Simulation summary

Formula; Case; Functional; Remark; Result
amorphous InGaZnO4 with 6.9 OH per nm²; "band of the rock of CH3 bonded to C (mixed with the C-C stretch of CH3 bonded to C; the highest in wavenumber of 3 such; one mode per cell) at the reacting site before the step O-SiH2(NHtBu)* + H2O → O-SiH2(OH)* + tBuNH2 (earlier: SiH2(NHtBu)2 binds at O-H and loses NHtBu as tBuNH2), 1.2 nm² cell"; PBEsol; "not checked against measurements; one small patch, and a learned potential made the glass"; IIR per cell (E ⊥ surface) 0.1 km/mol
α-cristobalite SiO2(101) with 4.9 single silanols per nm²; band of the C-C stretch of CH3 bonded to C (one mode per cell) at the reacting site after the step O-SiMe3* + ZnEt2 → O-ZnEt* + SiMe3Et (earlier: SiMe3(NMe2) binds at O-H and loses NMe2 as HNMe2), 1.6 nm² cell; r²SCAN+rVV10; "not checked against measurements; the product may have lower forms"; IIR per cell (E ⊥ surface) 0.0 km/mol
hydroxylated monoclinic HfO2(-111) slab carrying 2.3 bridging and 2.3 terminal OH groups per square nanometer; "band of the torsion of OH bonded to Hf (mixed with the Hf-O stretch of OH bonded to Hf; one mode per cell) at the reacting site before the step O-H* + AlMe3 → O-AlMe2* + CH4, 1.3 nm² cell"; r²SCAN+rVV10; not checked against measurements; IIR per cell (E ⊥ surface) 61 km/mol
clean (110) surface of molybdenum; band of the antisymmetric C-H stretch of CH3 bonded to three Mo (one mode per cell) at the reacting site after the step AlMe2(OiPr) → AlMe(OiPr)* + Me*, 1.1 nm² cell; PBEsol; "not checked against measurements; the product may have lower forms"; IIR per cell (E ⊥ surface) 0.0 km/mol
a-Si3N4 with NH2 and NH surface densities of 4.3 and 4.3 nm⁻²; "band of the symmetric N-H stretch of weakly hydrogen-bonded NH2 bonded to Hf and Si (mixed with the symmetric N-H stretch of weakly hydrogen-bonded NH2 bonded to Si; one mode per cell) at the reacting site after the step N-H* + HfCl4 → N-HfCl3* + HCl, 1.2 nm² cell"; PBEsol; "not checked against measurements; one small patch, and a learned potential made the glass; the product may have lower forms; rough, from few k-points"; infrared intensity per cell, sum of the two in-plane polarizations 84 km/mol
otherwise H-covered Si(110); band of the bend of SiH bonded to Ge and two Si (2 modes per cell) beside the reacting site before the step GeH4(g) → GeH3* + H* (at two bonded surface atoms (bare Ge and bare Ge)), 1.3 nm² cell; PBEsol; not checked against measurements; IIR per cell (E ⊥ surface) 0.9 km/mol